Calculated properties

We ran RPBE on a neutral magnesium antisite on the tin site (MgSn) in cubic LiMgPtSn intermetallic (F4̄3m, no. 216) (32 atoms per supercell, pure elements as reference) (remark: doubtful: it includes the strain energy of another functional's geometry) and found that its defect formation energy is -0.11 eV.